Calculated properties

GGA-PBEsol gives Zn3Cd3S2Se4 (#8) a directionally averaged hole effective mass (harmonic mean) of 0.258 m_0, a Voigt–Reuss–Hill shear modulus of 21.26 GPa, a Young's modulus (Voigt–Reuss–Hill average) of 57.13 GPa, a νH of 0.344 and a polycrystalline longitudinal elastic wave velocity vl of 4.116 km/s.